Formula  System  Functional  Remark  C_Q (e²qQ/h) of ¹⁷O [MHz]  Quadrupole asymmetry parameter η
amorphous 2:1:3 indium-gallium-zinc oxide  O atom (bonded to 2 In and 2 Zn; 3.43 Å from the defect) at interstitial H (charge -1; as a hydroxyl; nearest metals Zn at 2.5 Å, Zn at 2.6 Å, Zn at 2.6 Å, Ga at 2.7 Å and In at 2.7 Å)  r2SCAN  such values missed their lab check; a learned potential made the glass; it may ionize in a larger cell; metals trap two of the electrons, and in HSE06 such forms are almost never as stable as charge +1; the sign means little, as η is near 1  -2.16  0.94